First-principles data

Q: What does GW (G0W0 from r²SCAN) give for tetragonal HfZr₂TiO₈ (space group #111)?
A: The theoretical band gap is 5.39 eV.

Q: What does HSE06 give for CoPt3Al4 (space group R3)?
A: The theoretical band gap is 0.00 eV.

Task: estimate the AM05 result for Rh2O3(II)-type gallium(III) oxide (ε_biax = +1% in the (010) plane, all other strains zero).
Answer: theoretical band gap 2.40 eV
In experiments on unstrained Ga2O3 (C2/m), the band gap is 4.9 eV (bulk).

Task: estimate the HISS result for rhombohedral PtNiGe₂Si₂ (space group #166) (under uniaxial strain of +2.4% in the [0001] direction, other dimensions fixed).
Answer: theoretical band gap 0.00 eV

Task: estimate the HSE06 result for Cs3AuO (space group P63/mmc).
Answer: theoretical band gap 2.40 eV

Task: estimate the HSE06 result for monoclinic Cu₂GaS₃ (space group #8).
Answer: theoretical band gap 0.00 eV

Q: What does r²SCAN+SOC give for NbW2Mo9 (space group Immm) (-0.75% biaxial strain in the (010) plane)?
A: The theoretical band gap is 0.00 eV.

Q: What does vdW-DF-cx+U give for monoclinic CaCd₂Ga₂N₄ (space group #8)?
A: The theoretical band gap is 0.23 eV.

Task: estimate the HSE06 result for trigonal KLiBe₂Sb₂ (space group #164).
Answer: theoretical band gap 1.58 eV

Task: estimate the HSE06 result for tetragonal HgAg₂SiTe₄ (space group #121).
Answer: theoretical band gap 0.64 eV

Task: estimate the HSE06 result for orthorhombic Y₂HfO₅ (space group #63) (keeping the La₂HfO₅ lattice).
Answer: theoretical band gap 5.30 eV

Q: What does HSE06 give for orthorhombic Sc₂B₃N₅ (space group #44)?
A: The theoretical band gap is 0.56 eV.

Task: estimate the HSE12 result for orthorhombic Ta₄NbMo₂ (space group #65).
Answer: theoretical band gap 0.00 eV

Task: estimate the HSE03 result for tetragonal ZrNb (space group #129).
Answer: theoretical band gap 0.00 eV

Task: estimate the rVV10 result for triclinic NaGaP₂Se₃S₃ (space group #1).
Answer: theoretical band gap 1.05 eV

Q: What does DD-RSH-CAM give for triclinic AlPS₂TeSe (space group #1) (2:2 superlattice)?
A: The theoretical band gap is 2.21 eV.